Computed values

ScAgZn2 (F-43m), (110) surface, 11.3 Å film / r²SCAN / work function 4.1 eV